Simulation summary

CaMn2Bi2 (P-3m1) was studied in Meep, on r2SCAN with the gap of HSE06, where its wire-grid polarizer extinction ratio at 365 nm equals 33.7 dB and its wire-grid transmission for the passed polarisation at 365 nm equals 64 %. Pa2Co6B (Fm-3m) was studied in Meep, on r2SCAN, where its wire-grid polarizer extinction ratio at 365 nm equals 46.9 dB and its wire-grid transmission for the passed polarisation at 365 nm equals 60 %. Within an index that was given by hand, magnesium silicide (Mg2Si) (Fm-3m) (gap: HSE06, wavelength: 365, period: 100, width: 30, height: 150) (remark: with an index that was given by hand) is found to have a wire-grid polarizer extinction ratio at 365 nm of 37.3 dB, a wire-grid transmission for the passed polarisation at 365 nm of 72 %, a film n at 365 nm of 2.51 and a k (film, λ = 365 nm) of 4.39. Ta3VS6 (P6322) was studied in Meep, on r2SCAN+rVV10, where its wire-grid polarizer extinction ratio at 365 nm equals 19.2 dB and its wire-grid transmission for the passed polarisation at 365 nm equals 71 %. Within Meep, on r2SCAN, Y-124 (Y124) is found to have a wire-grid polarizer extinction ratio at 365 nm of 3.9 dB and a wire-grid transmission for the passed polarisation at 365 nm of 68 %. AlTi4ON2 (P63/mmc) was studied in Meep, on r2SCAN, where its wire-grid polarizer extinction ratio at 365 nm equals 17.7 dB and its wire-grid transmission for the passed polarisation at 365 nm equals 62 %. Within Meep, on r2SCAN, Cu3TiS4 (P-43m) is found to have a wire-grid polarizer extinction ratio at 365 nm of 14.9 dB and a wire-grid transmission for the passed polarisation at 365 nm of 73 %. Ba2IrGa (R3m) was studied in Meep, on r2SCAN, where its wire-grid polarizer extinction ratio at 365 nm equals 16.4 dB and its wire-grid transmission for the passed polarisation at 365 nm equals 61 %. Within Meep, on r2SCAN, ZrTi2N2 (P-3m1) is found to have a wire-grid polarizer extinction ratio at 365 nm of 23.2 dB and a wire-grid transmission for the passed polarisation at 365 nm of 66 %. LaCu3 (Cmcm) was studied in Meep, on r2SCAN, where its wire-grid polarizer extinction ratio at 365 nm equals 23.5 dB and its wire-grid transmission for the passed polarisation at 365 nm equals 65 %. Hf3AlO (Cmcm) was studied in Meep, on r2SCAN, where its wire-grid polarizer extinction ratio at 365 nm equals 26.9 dB and its wire-grid transmission for the passed polarisation at 365 nm equals 65 %. Within Meep, on r2SCAN, YCuAl (P-62m) is found to have a wire-grid polarizer extinction ratio at 365 nm of 26.0 dB and a wire-grid transmission for the passed polarisation at 365 nm of 66 %. Within Meep, on r2SCAN+rVV10 with the gap of HSE06, AgNbS2 (P63mc) is found to have a wire-grid polarizer extinction ratio at 365 nm of 20.4 dB and a wire-grid transmission for the passed polarisation at 365 nm of 70 %. Within Meep, on r2SCAN, Pa2Co6C (Fm-3m) is found to have a wire-grid polarizer extinction ratio at 365 nm of 46.9 dB and a wire-grid transmission for the passed polarisation at 365 nm of 60 %. perovskite CaMoO3 was studied in Meep, on r2SCAN+U with the gap of HSE06, where its wire-grid polarizer extinction ratio at 365 nm equals 5.1 dB and its wire-grid transmission for the passed polarisation at 365 nm equals 86 %. theta-dinickel silicide (P63/mmc) was studied in Meep, on r2SCAN, where its wire-grid polarizer extinction ratio at 365 nm equals 20.4 dB and its wire-grid transmission for the passed polarisation at 365 nm equals 66 %. TiCrIr2B2 (P-62m) was studied in Meep, on r2SCAN, where its wire-grid polarizer extinction ratio at 365 nm equals 39.9 dB and its wire-grid transmission for the passed polarisation at 365 nm equals 64 %. double perovskite Ba2YReO6 was studied in Meep, on r2SCAN, where its wire-grid polarizer extinction ratio at 365 nm equals 2.7 dB and its wire-grid transmission for the passed polarisation at 365 nm equals 91 %. YZr3N4 (R-3m) was studied in Meep, on r2SCAN, where its wire-grid polarizer extinction ratio at 365 nm equals 3.4 dB and its wire-grid transmission for the passed polarisation at 365 nm equals 77 %. Within Meep, on r2SCAN, Co2FeSi (Fm-3m) is found to have a wire-grid polarizer extinction ratio at 365 nm of 31.0 dB and a wire-grid transmission for the passed polarisation at 365 nm of 66 %. InAlO2 (Ima2) was studied in Meep, on r2SCAN+rVV10 with the gap of HSE06, where its wire-grid polarizer extinction ratio at 365 nm equals 16.9 dB and its wire-grid transmission for the passed polarisation at 365 nm equals 69 %. Within Meep, on r2SCAN, Zr2MoRu (Fm-3m) is found to have a wire-grid polarizer extinction ratio at 365 nm of 39.0 dB and a wire-grid transmission for the passed polarisation at 365 nm of 65 %. Within Meep, on r2SCAN, Sc5ZrC4 (C2/m) is found to have a wire-grid polarizer extinction ratio at 365 nm of 19.3 dB and a wire-grid transmission for the passed polarisation at 365 nm of 66 %. pyrochlore yttrium iridate was studied in Meep, on r2SCAN, where its wire-grid polarizer extinction ratio at 365 nm equals 5.8 dB and its wire-grid transmission for the passed polarisation at 365 nm equals 87 %. Mn2Ir (Cmcm) was studied in Meep, on r2SCAN, where its wire-grid polarizer extinction ratio at 365 nm equals 37.2 dB and its wire-grid transmission for the passed polarisation at 365 nm equals 67 %. Within Meep, on r2SCAN, Tm3GaN (Pm-3m) is found to have a wire-grid polarizer extinction ratio at 365 nm of 25.0 dB and a wire-grid transmission for the passed polarisation at 365 nm of 66 %. CuMgS3 (C2/c) was studied in Meep, on r2SCAN with the gap of HSE06, where its wire-grid polarizer extinction ratio at 365 nm equals 10.4 dB and its wire-grid transmission for the passed polarisation at 365 nm equals 77 %. niobium (Nb) (Im-3m) was studied in Meep, on r2SCAN, where its wire-grid polarizer extinction ratio at 365 nm equals 32.9 dB and its wire-grid transmission for the passed polarisation at 365 nm equals 66 %. Within Meep, on r2SCAN+U with the gap of HSE06, CaFe3Ti4O12 (Im-3) is found to have a wire-grid polarizer extinction ratio at 365 nm of 6.2 dB and a wire-grid transmission for the passed polarisation at 365 nm of 85 %. Within Meep, on r2SCAN with the gap of HSE06, Ba3Cr2O8 (R-3m) is found to have a wire-grid polarizer extinction ratio at 365 nm of 0.1 dB and a wire-grid transmission for the passed polarisation at 365 nm of 96 %. Within Meep, on r2SCAN, Fe6CoSi (P4/mmm) is found to have a wire-grid polarizer extinction ratio at 365 nm of 30.2 dB and a wire-grid transmission for the passed polarisation at 365 nm of 67 %. Within Meep, on r2SCAN, MgGeSi (Cmcm) is found to have a wire-grid polarizer extinction ratio at 365 nm of 31.4 dB and a wire-grid transmission for the passed polarisation at 365 nm of 73 %.